Computed values

Q: What does HSE06 hybrid DFT give for monoclinic ordered Sn4BiAs0.5P1.5 in No. 6 (remark: doubtful: it includes the strain energy of another functional's geometry)?
A: The energy of formation is 0.09 eV per atom.